CdPbF6 (space group R-3), on the lattice of MgPbF6 by DFT-r2SCAN => lowest zone-center optical phonon frequency (negative if imaginary) 81.82 cm-1
B2 Bi5 Ga2 In1 (space group R3m, No. 160) by DFT-r2SCAN => lowest zone-center optical phonon frequency (negative if imaginary) 22.67 cm-1
Ba3 O4 Sr1 (space group Pm-3m, No. 221) by DFT-PBEsol => lowest zone-center optical phonon frequency (negative if imaginary) -88.27 cm-1, average electronic part of the relative permittivity 4.194, mean long-wavelength refractive index 2.048, optical birefringence (extraordinary minus ordinary) 0.000
Cu2 Hf1 Zr1 (space group P4mm, No. 99) by DFT-PBEsol => lowest zone-center optical phonon frequency (negative if imaginary) 126.1 cm-1
In2 P1 Sb1 (space group C2/m, No. 12) by DFT-r2SCAN => lowest zone-center optical phonon frequency (negative if imaginary) 76.66 cm-1
Al1 B1 N2 (space group Pm, No. 6), +2% uniaxial strain along [100] by rev-vdW-DF2 => lowest zone-center optical phonon frequency (negative if imaginary) 279.6 cm-1
ScRhAu2 (space group P4/mmm) by PET-OMat-S (machine-learned potential) => lowest zone-center optical phonon frequency (negative if imaginary) 88.76 cm-1
Mo1 Zn4 Zr1 (space group F-43m, No. 216), +1% biaxial strain in the (111) plane, other dimensions held by DFT-PBEsol => lowest zone-center optical phonon frequency (negative if imaginary) 95.14 cm-1
CrAs2 (space group P-6m2) by DFT-PBEsol => lowest zone-center optical phonon frequency (negative if imaginary) 169.3 cm-1
Ni6 Si4 Zr1 (space group P-6m2, No. 187) by PET-OMat-S (machine-learned potential) => lowest zone-center optical phonon frequency (negative if imaginary) 120.0 cm-1
Hg1 Se1 (space group Pnma, No. 62), -0.75% biaxial strain in the (100) plane by r²SCAN+D3(BJ) => lowest zone-center optical phonon frequency (negative if imaginary) 15.47 cm-1
Mg2 Y1 (space group I4/mmm, No. 139) by DFT-HSE06 => lowest zone-center optical phonon frequency (negative if imaginary) 157.5 cm-1